{"formula": "free-standing rock-salt (Fm-3m) MgO(100) slab with 8 cation layers", "case": "2×2 cell, with 5 H2O taken up on each face per 35 Å² cell", "xc": "r2SCAN on r2SCAN+rVV10 geometries", "remark": "not checked against measurements", "energy relative to the bulk rock salt (Fm-3m) phase and free H2O at 0 K [meV per cation]": -125.8}